Calculated properties

## SrZn3Cu2 (space group P6/mmm)
PET-OMAD-S (machine-learned potential) results
shear modulus (Hill average): 35.09 GPa
Young's modulus (Hill average): 91.07 GPa
elastic constant C11: 106.3 GPa
elastic constant C12: 45.37 GPa
elastic constant C13: 61.28 GPa
elastic constant C33: 139.9 GPa

## In2AlGaO6 (space group R3)
MACE-MPA-0 (machine-learned potential) results
shear modulus (Hill average): 79.49 GPa
Young's modulus (Hill average): 207.8 GPa
highest zone-centre vibration of the computed cell: 628.8 cm⁻¹
energy of mixing from InGaO3 and InAlO3 in the R32 structure: -1.654 meV/atom
Poisson's ratio (Hill average): 0.307
longitudinal speed of sound in a polycrystal: 6.752 km/s

## triclinic ordered Li2Si1.5Ge0.5O5 (space group #1)
SevenNet-0+D3(BJ) (machine-learned potential) results
shear modulus (Hill average): 41.34 GPa
Young's modulus (Hill average): 104.5 GPa
highest zone-centre vibration of the computed cell: 1105 cm⁻¹
energy of mixing from Li2Si2O5 and Li2Ge2O5 in the Ccc2 structure: 3.168 meV/atom
Poisson's ratio (Hill average): 0.264
longitudinal speed of sound in a polycrystal: 6.880 km/s

## cubic ordered TiCoSb0.25As0.75 (space group #215)
MACE-MPA-0+D3(BJ) (machine-learned potential) results
shear modulus (Hill average): 81.78 GPa
Young's modulus (Hill average): 215.1 GPa
highest zone-centre vibration of the computed cell: 302.8 cm⁻¹
energy of mixing from TiCoSb and TiCoAs in the F-43m structure: 11.28 meV/atom
Poisson's ratio (Hill average): 0.315
longitudinal speed of sound in a polycrystal: 6.534 km/s

## monoclinic AlGa5P5As (space group #6)
PET-MAD-S 1.6+D3(BJ) (machine-learned potential) results
shear modulus (Hill average): 47.94 GPa
Young's modulus (Hill average): 119.6 GPa

## orthorhombic ordered Cd0.75Zn0.25Se0.25S0.75 (space group #25)
PET-OMat-S+D3(BJ) (machine-learned potential) results
shear modulus (Hill average): 18.80 GPa
Young's modulus (Hill average): 51.03 GPa
energy of mixing from Cd3ZnSe4 and Cd3ZnS4 in the Pmm2 structure: 1.403 meV/atom

## orthorhombic HgCd2STe2 (space group #44)
Stillinger-Weber (force field) results
shear modulus (Hill average): 21.04 GPa
Young's modulus (Hill average): 55.09 GPa
Poisson's ratio (Hill average): 0.309
longitudinal speed of sound in a polycrystal: 3.442 km/s
transverse speed of sound in a polycrystal: 1.810 km/s
elastic Debye temperature: 192.4 K

## IrPd3 (space group Pm-3m)
MACE-MPA-0 (machine-learned potential) results
shear modulus (Hill average): 78.61 GPa
Young's modulus (Hill average): 208.9 GPa
highest zone-centre vibration of the computed cell: 199.7 cm⁻¹
energy of mixing from Pd and Ir in the Fm-3m structure: 150.3 meV/atom
Poisson's ratio (Hill average): 0.328
longitudinal speed of sound in a polycrystal: 4.654 km/s

## trigonal PbSbAsO6 (space group #149)
MACE-MPA-0 (machine-learned potential) results
shear modulus (Hill average): 47.20 GPa
Young's modulus (Hill average): 122.2 GPa
highest zone-centre vibration of the computed cell: 656.2 cm⁻¹
energy of mixing from PbSb2O6 and PbAs2O6 in the P-31m structure: 13.12 meV/atom
Poisson's ratio (Hill average): 0.294
longitudinal speed of sound in a polycrystal: 5.007 km/s

## CdHgZn2S4 (space group P3m1)
PET-OMAD-S (machine-learned potential) results
shear modulus (Hill average): 22.68 GPa
Young's modulus (Hill average): 60.99 GPa
elastic constant C11: 92.03 GPa
elastic constant C12: 50.40 GPa
elastic constant C13: 46.12 GPa
elastic constant C33: 122.7 GPa

## monoclinic ordered In0.5Ga0.5AlO3 (space group #8)
MACE-MPA-0+D3(BJ) (machine-learned potential) results
shear modulus (Hill average): 66.71 GPa
Young's modulus (Hill average): 175.4 GPa

## Ba4I7Cl (space group Pm)
DFT-r2SCAN results
shear modulus (Hill average): 7.76 GPa
Young's modulus (Hill average): 20.71 GPa
highest zone-centre vibration of the computed cell: 132.6 cm⁻¹
energy of mixing from BaCl2 and BaI2 in the Pnma structure: 0.944 meV/atom
Poisson's ratio (Hill average): 0.334
longitudinal speed of sound in a polycrystal: 2.514 km/s